| Formula | Space group | Functional | Remark | Formation energy from the elements [eV/atom] |
|---|---|---|---|---|
| Ti3MoCu2 | P4/mmm | r2SCAN+SOC | - | -0.1 |
| cubic Ti4CO3 | Pm-3m | MACE-MPA-0 (machine-learned potential) | - | -2.2 |
| monoclinic K2CdP2O7 | C2/c | HSE | doubtful: it includes the strain energy of another functional's geometry | -2.3 |
| tetragonal SrB2C2 | I4/mcm | PET-OMAD-S (machine-learned potential) | - | -0.3 |
| tetragonal Ca4CuAg3Te4F4 | I-42m | SOGGA | doubtful: it includes the strain energy of another functional's geometry | -1.8 |
| Mg5VO6 | C2/m | r2SCAN+D3(BJ)-ATM | doubtful: it includes the strain energy of another functional's geometry | -2.9 |
| MgYAg | P-62m | r²SCAN | - | -0.3 |
| monoclinic Sc3As2Se | C2/c | r²SCAN | - | -1.7 |
| Na2GeS3 | P21/c | OFR2 | doubtful: it includes the strain energy of another functional's geometry | -0.9 |
| RhPt2Ni5 | I4/mmm | GGA-PBEsol | - | 0.0 |
| tetragonal BaZn2AlSn | I4mm | PET-MAD-S 1.6 (machine-learned potential) | - | -0.4 |
| Ca4MgAg | P4/mmm | r2SCAN+D3(BJ) | - | -0.1 |